formula & case & theory & remark & result \\
\hline
amorphous Ga-Zn mixed oxide with a molar Ga-to-Zn ratio of 1:1 & Ga atom (bonded to 4 O; 3.77 Å from the defect) at interstitial H (charge +1; as a hydroxyl; nearest metals Zn at 2.3 Å, Zn at 2.4 Å, Zn at 2.4 Å, Zn at 2.6 Å and Ga at 3.6 Å) & r²SCAN & such values missed their lab check; a learned potential made the glass & ⁷¹Ga NMR quadrupolar coupling parameter C_Q 6.6 MHz; EFG asymmetry parameter η 0.61 \\
amorphous Ga-Zn mixed oxide with a molar Ga-to-Zn ratio of 1:2 & Ga atom (bonded to 4 O; 3.47 Å from the defect) at an O vacancy with one H 4.0 Å away (charge -1; as H on metal; the missing O was bonded to 1 Ga and 2 Zn; the metals nearest to the vacant site are Zn at 1.4 Å, Zn at 1.7 Å, Ga at 2.1 Å, Ga at 3.1 Å and Zn at 3.2 Å) & HSE06 on r2SCAN geometries & such values missed their lab check; a learned potential made the glass; metals trap two of the electrons, and in HSE06 such forms are almost never as stable as charge +1 & ⁷¹Ga NMR quadrupolar coupling parameter C_Q 16.6 MHz \\
amorphous In-Ga mixed oxide with a molar In-to-Ga ratio of 1:1 & Ga atom (bonded to 4 O; 3.19 Å from the defect) at interstitial H (charge -1; as a hydroxyl; nearest metals Ga at 2.6 Å, In at 2.6 Å, In at 2.6 Å, Ga at 3.1 Å and In at 3.2 Å) & HSE06 on r2SCAN geometries & such values missed their lab check; a learned potential made the glass; it may ionize in a larger cell; metals trap two of the electrons, and in HSE06 such forms are almost never as stable as charge +1; includes a lasting rearrangement of the glass & ⁷¹Ga NMR quadrupolar coupling parameter C_Q -21.7 MHz \\
amorphous In-Ga mixed oxide with a molar In-to-Ga ratio of 1:2 & Ga atom (bonded to 5 O; 3.93 Å from the defect) at interstitial H (charge -1; as a hydroxyl; nearest metals Ga at 2.4 Å, Ga at 2.5 Å, Ga at 2.8 Å, In at 2.9 Å and In at 3.2 Å) & HSE06 on r2SCAN geometries & such values missed their lab check; a learned potential made the glass; metals trap two of the electrons, and in HSE06 such forms are almost never as stable as charge +1; includes a lasting rearrangement of the glass & ⁷¹Ga NMR quadrupolar coupling parameter C_Q 10.0 MHz \\
amorphous Ga-Zn mixed oxide with a molar Ga-to-Zn ratio of 2:1 & Ga atom (bonded to 3 O; to 4 O without the defect; 1.51 Å from the defect) at an O vacancy (charge 0; the missing O was bonded to 2 Ga and 1 Zn; nearest metals Ga at 1.5 Å, Ga at 1.6 Å, Zn at 1.6 Å, Zn at 3.7 Å and Ga at 3.8 Å) & LAK on r2SCAN geometries & such values missed their lab check; a learned potential made the glass; the sign means little, as η is near 1 & ⁷¹Ga NMR quadrupolar coupling parameter C_Q -5.1 MHz \\
amorphous In-Ga-Zn-O (In:Ga:Zn = 2:3:1) & Ga atom (bonded to 4 O; to 5 O without the defect; 2.43 Å from the defect) at an O vacancy holding one H (charge +1; as H on metal; the missing O was bonded to 2 In and 2 Ga; nearest metals In at 2.1 Å, Ga at 2.2 Å, Ga at 2.4 Å, In at 2.5 Å and Zn at 2.9 Å) & LAK on r2SCAN geometries & such values missed their lab check; a learned potential made the glass & ⁷¹Ga NMR quadrupolar coupling parameter C_Q 23.9 MHz \\
amorphous In-Ga mixed oxide with a molar In-to-Ga ratio of 3:1 & Ga atom (bonded to 5 O; 2.55 Å from the defect) at interstitial H (charge -1; as a hydroxyl; nearest metals In at 2.4 Å, Ga at 2.6 Å, In at 2.6 Å, In at 2.7 Å and In at 2.8 Å) & HSE06 on r2SCAN geometries & such values missed their lab check; a learned potential made the glass; it may ionize in a larger cell; metals trap two of the electrons, and in HSE06 such forms are almost never as stable as charge +1 & ⁷¹Ga NMR quadrupolar coupling parameter C_Q 13.2 MHz \\
amorphous In-Ga-Zn oxide (In:Ga:Zn = 2:1:3) & Ga atom (bonded to 4 O; 3.73 Å from the defect) at an O vacancy (charge 0; the missing O was bonded to 2 In and 2 Zn; nearest metals In at 1.6 Å, Zn at 1.8 Å, In at 2.3 Å, Zn at 2.5 Å and Zn at 3.4 Å) & LAK on r2SCAN geometries & such values missed their lab check; a learned potential made the glass & ⁷¹Ga NMR quadrupolar coupling parameter C_Q -8.7 MHz \\
amorphous Ga2O3 & Ga atom (with a share of the trapped electrons; neighbours O at 1.87, 1.89 and 1.96 Å; nearest metal Ga at 2.49 Å; 1.41 Å from the defect) at an O vacancy (charge 0; the missing O was bonded to 2 Ga; nearest metals Ga at 1.4 Å, Ga at 1.6 Å, Ga at 2.7 Å, Ga at 3.6 Å and Ga at 3.6 Å) & HSE06 on r2SCAN geometries & such values missed their lab check; a learned potential made the glass & ⁷¹Ga NMR quadrupolar coupling parameter C_Q 24.9 MHz; EFG asymmetry parameter η 0.61 \\
amorphous In-Ga-Zn-O (In:Ga:Zn = 1:2:1) & Ga atom (bonded to 4 O; 3.72 Å from the defect) at an O vacancy holding one H (charge +1; as H on metal; the missing O was bonded to 1 In, 1 Ga and 1 Zn; nearest metals Ga at 1.8 Å, Zn at 2.3 Å, In at 2.6 Å, Ga at 3.2 Å and Zn at 3.3 Å) & HSE06 on r2SCAN geometries & such values missed their lab check; a learned potential made the glass; the sign means little, as η is near 1 & ⁷¹Ga NMR quadrupolar coupling parameter C_Q 26.7 MHz \\
amorphous In-Ga-Zn-O (In:Ga:Zn = 2:1:2) & Ga atom (bonded to 5 O at 1.86 to 2.33 Å), defect-free, quenched sample 5 & HSE06 on r2SCAN geometries & such values missed their lab check; a learned potential made the glass; the sign means little, as η is near 1 & ⁷¹Ga NMR quadrupolar coupling parameter C_Q 16.1 MHz \\
amorphous Ga-Zn oxide (Ga:Zn = 5:1) & Ga atom (bonded to 4 O; 3.44 Å from the defect) at interstitial H (charge -1; as a hydroxyl; nearest metals Ga at 2.4 Å, Ga at 2.6 Å, Zn at 2.7 Å, Ga at 3.0 Å and Ga at 3.2 Å) & r²SCAN & such values missed their lab check; a learned potential made the glass; metals trap two of the electrons; includes a lasting rearrangement of the glass & ⁷¹Ga NMR quadrupolar coupling parameter C_Q -18.3 MHz; EFG asymmetry parameter η 0.42 \\
amorphous In-Ga mixed oxide with a molar In-to-Ga ratio of 2:1 & Ga atom (bonded to 4 O at 1.83 to 1.95 Å), defect-free, quenched sample 7 & HSE06 on r2SCAN geometries & such values missed their lab check; a learned potential made the glass & ⁷¹Ga NMR quadrupolar coupling parameter C_Q 28.0 MHz \\
amorphous In-Ga-Zn-O (In:Ga:Zn = 1:4:1) & Ga atom (bonded to 5 O; 2.46 Å from the defect) at an O vacancy (charge +2; the missing O was bonded to 1 In, 2 Ga and 1 Zn; nearest metals In at 2.4 Å, Ga at 2.5 Å, Zn at 2.7 Å, Ga at 2.8 Å and Zn at 3.2 Å) & HSE06 on r2SCAN geometries & such values missed their lab check; a learned potential made the glass; includes a lasting rearrangement of the glass; the sign means little, as η is near 1 & ⁷¹Ga NMR quadrupolar coupling parameter C_Q 19.1 MHz \\
amorphous In-Ga-Zn-O (In:Ga:Zn = 5:1:3) & Ga atom (bonded to 5 O at 1.82 to 2.19 Å), defect-free, quenched sample 6 & HSE06 on r2SCAN geometries & such values missed their lab check; a learned potential made the glass & ⁷¹Ga NMR quadrupolar coupling parameter C_Q 10.9 MHz \\
amorphous In-Ga mixed oxide with a molar In-to-Ga ratio of 1:5 & Ga atom (bonded to 4 O; 3.44 Å from the defect) (the lower in coupling of 2 such) at an O vacancy with one H 2.2 Å away (charge -1; as H on metal; the missing O was bonded to 3 Ga; the metals nearest to the vacant site are Ga at 1.5 Å, Ga at 1.6 Å, Ga at 2.2 Å, In at 3.2 Å and Ga at 3.4 Å) & LAK on r2SCAN geometries & such values missed their lab check; a learned potential made the glass; metals trap two of the electrons, and in HSE06 such forms are almost never as stable as charge +1; the sign means little, as η is near 1 & ⁷¹Ga NMR quadrupolar coupling parameter C_Q -8.5 MHz \\